{"compound": "LaTiAl2O6", "space_group": "Imm2", "method": "r2SCAN", "theoretical density [g/cm3]": 5.489, "mean NN distance [Å]": 1.944, "unit-cell parameter a [Å]": 5.354, "unit-cell parameter b [Å]": 7.359, "c-axis lattice parameter [Å]": 5.171, "average distance from the Ti site to its 5 nearest neighbors [Å]": 2.114}
{"compound": "trigonal InAl₅As₆", "space_group": "P31m, no. 157", "method": "PBE", "theoretical density [g/cm3]": 3.963, "mean NN distance [Å]": 2.493, "unit-cell parameter a [Å]": 7.090, "c-axis lattice parameter [Å]": 6.731, "mean radius of the first coordination shell around the arsenic site [Å]": 2.508}